Calculated properties

C₉H₈MnO₈ [P1̄] | r2SCAN with spin–orbit coupling | magnetocrystalline anisotropy energy per unit volume 0.0098 MJ/m³ | magnetocrystalline energy 0.014 meV per magnetic atom
Ag1 F8 Na2 Tc1 [Cmmm] | r²SCAN | energy above the hull (EAH) 21 meV/atom | cohesive energy 3.94 eV per atom | mass density 3.92 g/cc
TaRhPt2 [Amm2] | r²SCAN | calculated VBM–CBM gap 0.00 eV
La4 Ni2 Zn3 [P2/m] | r²SCAN | unscreened Drude plasma energy 3.30 eV | smallest principal value of unscreened ħω_p 2.69 eV | lowest plasmon energy 12.02 eV | plasmonic quality factor −ε1/ε2 at 633 nm 0.24 | solar absorptance of an opaque sample 37 % | VLT (10 nm film) 25 %